Calculated properties

amorphous oxide of In and Zn in the atomic ratio 1:2, Zn atom (bonded to 4 O at 1.98 to 2.02 Å), pristine, quenched model 3 by r2SCAN with semicore states (remark: such values missed their lab check; a learned potential made the glass) -> quadrupole coupling C_Q of ⁶⁷Zn 44.6 MHz
amorphous oxide of In and Ga in the atomic ratio 2:1, O atom (bonded to 3 In and 1 Ga; 3.72 Å from the defect) at interstitial H (charge +1; as a hydroxyl; nearest metals In at 2.5 Å, In at 2.7 Å, Ga at 2.7 Å, In at 2.7 Å and In at 2.9 Å) by HSE06 on r2SCAN geometries (remark: such values missed their lab check; a learned potential made the glass) -> quadrupole coupling C_Q of ¹⁷O -2.65 MHz
corundum (Al2O3), point defect Fe_i, defect charge +3, spin moment 1 μB, n_def = 1×10²⁰ cm⁻³, scattering by free carriers excluded, direction-averaged by PBEsol (partly with r2SCAN force constants) + T-matrix and Boltzmann transport (remark: the same calculation in r2SCAN missed its lab check on dopants that give free carriers; the defect's scattering is probably a little low; leaves out scattering by the defect's spin or reorientation; sensitive to a small gap between the defect's levels) -> lattice thermal conductivity at 300 K (free paths limited by boundaries to 20 nm) 9.60 W/(m K), lattice thermal conductivity at 300 K (free paths limited by boundaries to 100 nm) 14.8 W/(m K), lattice thermal conductivity at 300 K (free paths limited by boundaries to 1000 nm) 21.7 W/(m K)
otherwise H-covered Ge(110), reaction In(CH3)3(g) → In(CH3)2* + CH3* (dissociative adsorption) at two bonded surface atoms (bare Ge and bare Ge), 1.36 nm² cell by rev-vdW-DF2//r2SCAN+rVV10 (remark: not checked against measurements) -> adsorption energy before reaction (negative if bound) -0.57 eV, reaction energy (from the separated reactants to the product) -2.08 eV
second transition state in the aqueous cleavage of the Si-C bond of Si(OH)3-CH3 (a cluster model of a low-k organosilicate) by F⁻, no further explicit waters, etchant at 1 mol/L, associative path; at this point: Si-C breaks and H transfer by ωB97M-V/SMD//B3LYP-D4 -> Si-C Wiberg bond order (bond to the leaving group) 0.17, intrinsic atomic orbital charge on the central Si 1.94 e, intrinsic atomic orbital charge on the leaving C -1.04 e
hafnium carbide (HfC) (space group Fm-3m, No. 225), W in solid solution, element-rich limits at μi = μi(pure element) or where a vacancy formation energy reaches zero, other compounds neglected by PBEsol on r2SCAN geometries (remark: not checked against measurements) -> equilibrium activation energy of diffusion as an interstitial, from its most stable site (Hf-rich) 10.32 eV, equilibrium activation energy of diffusion as an interstitial, from its most stable site (C-rich) 11.54 eV
MoO2Cl2 adsorbed on Si-terminated Mo3Si(110) precovered with 11.8 O per nm², 1.35 nm² cell by RPBE//rev-vdW-DF2 (remark: the same calculation in rev-vdW-DF2 missed its lab check on clean surfaces; the surface itself rearranges; the layer rearranges into a higher form than its reference, and a lower one may exist; it may split as it lands; the layer has a lower arrangement that the search missed) -> adsorption energy (negative if bound) 0.61 eV, change in adsorption energy from the clean surface (positive if weaker) 1.58 eV
bilayer of MoSiGeN4 (N-Ge-N-Mo-N-Si-N from the bottom) on WSi2N4 in AbBcBbA BaAcAaB stacking, sites labeled bottom to top, uppercase for anions and lowercase for cations, strained to the same lattice parameter by DFT (LDA) (remark: not checked against measurements) -> interlayer spacing between the facing atomic planes 2.800 Å, electrostatic potential step (vacuum above minus below) 638.8 mV, interlayer shear mode of rigid layers 22.0 cm-1, interlayer breathing mode of rigid layers 28.5 cm-1
bare Ir(111), band of the symmetric Ru-O stretch of O bonded to Ir and Ru (one mode per cell) at the reacting site after the step RuO4 → RuO3* + O*, 1.0 nm² cell by r2SCAN+rVV10 (remark: such values missed their lab check in r2SCAN+rVV10; the product may have lower forms) -> harmonic wavenumber 701 cm-1
A-type La2O3, point defect Bi_La, charge -2, atom: O with 3 La at 2.26 to 2.34 Å, 3.4 Å from the defect by r2SCAN ΔSCF (remark: such values missed their lab check; metastable, as the same atoms form a lower defect) -> core-level O 1s binding-energy shift (relative to the same site in the perfect crystal) -0.66 eV, core-level O 1s binding-energy shift (relative to the mean over O's sites in the perfect crystal) -0.53 eV, initial-state part of the O 1s shift (relative to the same site in the perfect crystal) -0.59 eV, final-state (screening) part of the O 1s shift (relative to the same site in the perfect crystal) -0.07 eV
transition state for the gas-phase ligand-exchange reaction W(CH3)6 + BH3 → WH(CH3)5 + BH2CH3, on the S = 0 spin surface by ωB97X-V -> W-C distance (breaking bond) 2.16 Å, W-C Mayer bond order (breaking bond) 0.99, B-H distance (breaking bond) 1.20 Å, B-H Mayer bond order (breaking bond) 0.89, W-H distance (forming bond) 2.76 Å, W-H Mayer bond order (forming bond) 0.09
amorphous hydrogenated silicon carbide (a-SiC:H) containing 42 at.% hydrogen (Si40C44H60 model), reaction Si-C + HBr → Si-Br + H-C of one molecule with one Si-C bond, at one 1.88 Å bond picked for a low transition state, with the attacked Si bonded to 3 C and 1 Si, and the leaving C to 2 H and 2 Si at angles of 111°, 111° and 112° to the bond, at the transition state by r2SCAN+rVV10 (remark: the glass is a bond-switching model) -> Bader charge of the attacked Si 1.82 e, Bader charge of the leaving C -1.22 e, Bader charge of the molecule's Br -0.63 e, Bader charge of the transferred H 0.22 e
amorphous In-Ga-Zn oxide (In:Ga:Zn = 3:2:1), O atom (bonded to 1 In and 2 Ga; 3.09 Å from the defect) at interstitial H (charge +1; as a hydroxyl; nearest metals Ga at 2.4 Å, Zn at 2.7 Å, In at 2.7 Å, Ga at 2.8 Å and In at 3.2 Å) by HSE06 on r2SCAN geometries (remark: such values missed their lab check; a learned potential made the glass) -> quadrupole coupling C_Q of ¹⁷O 5.73 MHz
aqueous-phase scission of the titanium–oxygen bond in Ti(OH)3-OTi(OH)3 (a molecular model for TiO2) by HCl, 1 M pre-complexed etchant, +3 explicit H2O, new metal-ligand bond forms first by ωB97M-V/C-PCM//B3LYP-D4 (remark: this method missed its lab check; includes the metal's uptake of water; the metal may hold too few waters; forms with a further bridge, which can be much lower, were left out) -> Gibbs energy of the reactant complex relative to the separated reactants (25 °C) -46.5 kJ/mol, Gibbs energy of the first transition state relative to the separated reactants (Ti-Cl forms, 25 °C) -32.7 kJ/mol, Gibbs energy of the intermediate relative to the separated reactants (with the bond whole and a new group other than water on the metal, 25 °C) -35.5 kJ/mol, Gibbs energy of the second transition state relative to the separated reactants (Ti-O breaks, 25 °C) -2.8 kJ/mol, Gibbs energy of the product complex relative to the separated reactants (25 °C) -11.1 kJ/mol
amorphous oxide of In and Zn in the atomic ratio 1:5, O atom (of a hydroxyl; neighbours Zn at 1.91 Å (which has 4 O), Zn at 1.94 Å (4 O), Zn at 2.13 Å (5 O); H at 0.994 Å; 0.99 Å from the defect) at interstitial H (charge -1; as a hydroxyl; nearest metals Zn at 2.0 Å, Zn at 2.3 Å, Zn at 2.5 Å, Zn at 2.5 Å and Zn at 2.8 Å) by DFT (r2SCAN) (remark: not checked against measurements; a learned potential made the glass; it may ionize in a larger cell; metals trap two of the electrons, and in HSE06 such forms are almost never as stable as charge +1; without the cell's charged background, about 0.2 eV higher per unit of positive charge; with the core hole its sign may differ) -> initial-state O 1s binding-energy shift (relative to its element's mean in the defect-free film) 0.60 eV, initial-state O 1s binding-energy shift (relative to the same atom without the defect) 0.52 eV
isolated h-BN monolayer, one impact of a neutral 5 eV Cl atom, normal incidence, aimed 0.1 Å from the highest B atom, on a line passing 0.10 Å from an B at the top and 1.38 Å from an N at the top, slab at 0 K, depths below the host's highest atom, negative above it by r2SCAN molecular dynamics (remark: one trajectory, not a mean) -> gain in potential energy (at 1.3 fs) -0.24 eV, gain in potential energy (at 13.1 fs) -0.29 eV, gain in potential energy (at 24.9 fs) 0.02 eV, gain in potential energy (at 39.2 fs) 2.82 eV, gain in potential energy (at 41.2 fs) 3.03 eV, gain in potential energy (at 81.5 fs) 2.18 eV
amorphous oxide of Ga and Zn in the atomic ratio 1:2, O atom (bonded to 1 Ga and 2 Zn; 3.23 Å from the defect) at interstitial H (charge +1; as a hydroxyl; nearest metals Zn at 2.5 Å, Ga at 2.5 Å, Zn at 2.6 Å, Zn at 2.9 Å and Zn at 3.1 Å) by DFT (r2SCAN) (remark: not checked against measurements; a learned potential made the glass; without the cell's charged background, about 0.2 eV higher per unit of positive charge; with the core hole its sign may differ) -> initial-state O 1s binding-energy shift (relative to its element's mean in the defect-free film) -0.47 eV, initial-state O 1s binding-energy shift (relative to the same atom without the defect) 0.16 eV
reaction Rh(cod)(Cp)* → Rh(cyclo[CH2CH2CHCHCH2CHCHCH])(Cp)* + H* on Rh(211) precovered with 7.9 O per nm², 1.78 nm² cell, cod: 1,5-cyclooctadiene by RPBE//rev-vdW-DF2 (remark: the surface itself rearranges; the layer rearranges into a higher form than its reference, and a lower one may exist; an adsorbate's ring lies on the surface, and has nearly left its metal; the barrier may be too high, as the path starts above the reactants' lowest state; the reactant is unbound in this method, so this means little) -> activation barrier from the adsorbed reactant 0.87 eV
Pt(111) with adsorbed CHCHCHCHCHC by RPBE//rev-vdW-DF2 (remark: the same calculation in rev-vdW-DF2 missed its lab check) -> formation energy (against CH4(g) and H2(g)) 8.09 eV
amorphous In-Ga-Zn oxide (In:Ga:Zn = 2:1:1), Ga atom (bonded to 4 O; 3.62 Å from the defect) at an O vacancy holding one H (charge -1; as H on metal; the missing O was bonded to 1 In, 1 Ga and 1 Zn; nearest metals Zn at 1.5 Å, Ga at 1.8 Å, In at 2.0 Å, Ga at 2.7 Å and Zn at 3.5 Å) by DFT (r2SCAN) (remark: not checked against measurements; a learned potential made the glass; the structure isn't a minimum in HSE06; it may ionize in a larger cell; metals trap two of the electrons, and in HSE06 such forms are almost never as stable as charge +1; without the cell's charged background, about 0.2 eV higher per unit of positive charge; with the core hole its sign may differ) -> initial-state Ga 1s binding-energy shift (relative to its element's mean in the defect-free film) 0.15 eV, initial-state Ga 1s binding-energy shift (relative to the same atom without the defect) -0.07 eV
alpha-quartz SiO2, (O_i–Zr_Si) defect complex, spin magnetic moments of 2 and 1 μB in charge states +2 and +1, respectively by DD-r2SCAN (remark: it has rearranged away from the named sites; one vibration describes it poorly; such barriers missed their lab check, and real ones can be far lower) -> classical capture barrier from the configuration-coordinate curves (hole capture at charge +1) 0.01 eV, Marcus capture barrier (hole capture at charge +1) 0.00 eV
elementary step CH3OH* → CH3* + OH* on the Ru(10-15) surface precovered by para-cymene (0.6 per nm²), 1.69 nm² cell, cymene: p-cymene by optB88-vdW//rev-vdW-DF2 (remark: the same calculation in rev-vdW-DF2 missed its lab check on clean surfaces' barriers; the search may have missed a lower arrangement of the layer) -> activation barrier from the adsorbed reactant 1.52 eV, reverse activation barrier from the separately adsorbed products 2.82 eV, energy of the transition state relative to the gas-phase reactant 0.53 eV
vapor-phase oxidative addition (OA) step Ni(CO)3 + HBr → NiHBr(CO)3 by PW6B95-D3(BJ) on a saddle from the learned potential OrbMol-v2 (remark: not checked against measurements; DFT didn't confirm this saddle) -> transition-state electronic energy relative to the separated reactants (singlet path, step 2 of 2) 32.9 kJ/mol
the aqueous cleavage of the Si-N bond of Si(OH)3-NH2 (a cluster model of silicon nitride) by HF2⁻, 4 further explicit waters, etchant at 1 mol/L, associative path by r2SCAN-D4/SMD//B3LYP-D4 (remark: this method missed its lab check; the change with temperature is unreliable; ωB97M-V's Si-N barriers are far below those from measured etch rates) -> log10 of the Eyring rate per bond in s⁻¹ (80 °C, 1 mol/L of etchant) 9.7